Simulation summary

Compound & Space group & System & Theory & Remark & Result \\
\hline
hydroxyl-covered monoclinic HfO2(-111) with OH densities of 2.3 nm⁻² (terminal) and 2.3 nm⁻² (bridging) & - & C atom (in C3H9Si; bonded to 3 H and Si; one of 3 alike) of reacted SiMe3F (split into C3H9Si (on O) and F (on Hf)), coverage 0.76 per nm² & r2SCAN on r2SCAN+rVV10 geometries & other products may be lower & Bader charge of C (ground state) -0.72 e; Bader charge of C (with the core hole, counting its charge) -1.38 e; adsorbate's gain of Bader electrons with the core hole (which overstates the charge transfer) 0.09; range of the initial-state C 1s shifts over the like atoms (highest less lowest) 0.39 eV \\
0.25 ML O(hcp)/Ru(0001)-(2×2) & - & C atom (bonded to 2 H, O and C; one of 3 alike) of intact adsorbed (3-aminopropyl)triethoxysilane, coverage 0.57 per nm² & r2SCAN on r2SCAN+rVV10 geometries & the hole is probably overscreened in this small cell & Bader charge of C (with the core hole, counting its charge) -0.57 e; adsorbate's gain of Bader electrons with the core hole (which overstates the charge transfer) 0.30 \\
(2×1)-reconstructed Si(100) surface with each dimer atom capped by one H & - & C atom (in C5HCuF6O2; bonded to O and 2 C; one of 2 alike) of the adsorbed product of the step Si-H* + Cu(hfac)2 → Si-Cu(hfac)* + Hhfac, coverage 0.85 per nm² & r2SCAN on r2SCAN+rVV10 geometries & the product may have lower forms; less sure, as electrons probably drifted into a level that the hole pulls down & Bader charge of C (with the core hole, counting its charge) -0.28 e; adsorbate's gain of Bader electrons with the core hole (which overstates the charge transfer) 0.25 \\
W & Pm-3n & interstitial C, most stable site, C next to 5 W & r2SCAN & - & Bader charge of C -1.50 e; Bader volume of C 9.0 Å³ \\